First-principles data

Sb in Cu at 550 K by DFT (r2SCAN) → grain boundary segregation free energy -0.722 eV, segregation energy at the most favorable site -1.09 eV, volume change per solute atom 11.6 Å^3
P42/mnm RuO2(100) on Pnma NiSi(001), fit 4 by r2SCAN+rVV10 → work per unit area to separate the interface into two free surfaces 3.07 J m-2, shortest nearest-neighbour distance across the interface 1.65 Å, work function difference (RuO2 minus NiSi) 1.25 eV
P63/mmc MoS2(0001) on Imm2 SrSi6N8(010) by r2SCAN+rVV10 with HSE06 band edges → valence band offset of MoS2 with respect to SrSi6N8 1.22 eV, conduction band offset of MoS2 with respect to SrSi6N8 -1.78 eV
Ga3BAs4 in I-42m by DFT (r2SCAN) → ΔHf -0.29 eV/atom
film of tetragonal BiOCl(001) on trigonal Sm2O2S(0001), fit 2 by r2SCAN+rVV10 → work per unit area to separate the interface into two free surfaces 0.303 J m-2, shortest nearest-neighbour distance across the interface 2.95 Å, interface dipole -0.102 eV
GaN–a-AlO0.33N0.78 interface by DFT (r2SCAN) (remark: a learned potential made the glass) → ρ (insulator) 2.86 g/cm3, ion-clamped dielectric constant of the insulator 3.76
Fm-3m CsF(110) on F-43m InAs(110), fit 3 by r2SCAN+rVV10 with HSE06 band edges → valence band offset of CsF with respect to InAs -4.74 eV, conduction band offset of CsF with respect to InAs 2.32 eV
cubic CsCl(110)/orthorhombic MgB7(010) by r2SCAN+rVV10 with HSE06 band edges → valence band offset of CsCl with respect to MgB7 -2.91 eV, conduction band offset of CsCl with respect to MgB7 1.52 eV